We ran r2SCAN+rVV10 on initially bare Al(111), after adsorbing 1.2 H per nm² (0.83 nm² cell) (remark: from a provisional projection) and found that its average H-Al ICOHP for added H at an fcc hollow site bonded to 3 Al is -2.00 eV and its bond order (ICOBI) averaged over the bonds from added H in a face-centred cubic (fcc) hollow to its 3 Al neighbours is 0.26.